Computed values

Task: estimate the transition-state theory on r²SCAN+rVV10 result for Si2H6 adsorbed on (2×1)-reconstructed Si0.5Ge0.5(100) with each dimer atom capped by one H (1.22 nm² slab cell, gas phase at 10 Pa) (remark: not checked against measurements; one random arrangement of the alloy).
Answer: log10 of the equilibrium fractional coverage by the intact molecule, ignoring reactions (250 °C) -8.7